Computed values

compound & system & theory & remark & result \\
\hline
surface species SiClN(C(CH$_{3}$)(NCH$_{3}$))(CH$_{3}$) on mixed-terminated (Ni/Si) NiSi(111) & - & rev-vdW-DF2 & this method missed its lab check; some starts fell apart, so it may be short-lived & formation energy referenced to gas-phase CH$_{4}$, NH$_{3}$, SiH$_{4}$, HCl and H$_{2}$ 1.28 eV \\
near-interface oxygen vacancy in a-Al$_{2}$O$_{3}$/a-In$_{3}$GaZn$_{2}$O$_{8}$ & mixed Ga/Zn coordination (2 Ga, 1 Zn), 2.3 Å inside a-In$_{3}$GaZn$_{2}$O$_{8}$ from interface 1, E$_{F}$ at the top of the a-In$_{3}$GaZn$_{2}$O$_{8}$ valence band, μ set by molecular O$_{2}$ & hybrid DFT (HSE06) & one site in one model; not checked against measurements & defect formation energy E$_{f}$ for q = 0 3.69 eV \\
interstitial O in amorphous In-Ga-Zn oxide (In:Ga:Zn = 1:3:2) & at a site where it rests at charge 0 as a peroxide ion, with O bonded to Ga at 1.87 Å, Zn at 2.03 Å, and O bonded to Zn at 2.13 Å, In at 2.20 Å, Fermi level at the conduction band minimum, against ½O2 & HISS & a learned potential made the glass; not checked against measurements, and a related check on crystals missed; one site in one model; includes a lasting rearrangement of the glass & E^f (q = 0) 0.86 eV \\
fluorine substituting for oxygen in amorphous Ga$_{2}$O$_{3}$ & O site originally coordinated by three Ga at 1.83, 1.90 and 1.93 Å, Fermi level at the CBM, relative to ½F$_{2}$ and ½O$_{2}$ & HISS & a learned potential made the glass; not checked against measurements; one site in one model; includes a lasting rearrangement of the glass & E^f (q = -1) 0.33 eV \\
Ti(HBr)(NH)Br2 adsorbed on N/Ti-terminated TiN(100) & - & r2SCAN+rVV10//rev-vdW-DF2 & the same calculation in rev-vdW-DF2 missed its lab check; some starts fell apart, so it may be short-lived & ΔE$_{f}$ [Ti(s), HBr(g), NH$_{3}$(g), H$_{2}$(g) reference] -6.26 eV \\
fluorine interstitial (F_i) in a-In-Ga-Zn-O with In:Ga:Zn = 1:4:1 & fluoride site at q = -1, bond lengths F–Ga 2.07 and 2.24 Å, F–In 2.35 Å, E$_{F}$ at the CBM, relative to ½F$_{2}$ & HSE06 (relaxed in HSE06) & a learned potential made the glass; not checked against measurements; one site in one model & E^f (q = -1) -3.08 eV \\
CH$_{2}$OH adsorbed on Ru(0001) already carrying 3.9 O adatoms per square nanometre & surface cell area 1.02 nm² & r2SCAN+rVV10//rev-vdW-DF2 & the same calculation in rev-vdW-DF2 missed its lab check on clean surfaces & ΔE$_{form}$ with CH$_{4}$, H$_{2}$O and H$_{2}$ gases as the energy reference 0.92 eV; change in adsorbate binding energy from the clean surface (positive = weakened, negative = strengthened) 0.18 eV \\
HCOO/Cu(111) adsorption system & - & r2SCAN+rVV10//rev-vdW-DF2 & the same calculation in rev-vdW-DF2 missed its lab check & ΔE$_{form}$ with H$_{2}$O, CH$_{4}$ and H$_{2}$ gases as the energy reference 1.38 eV \\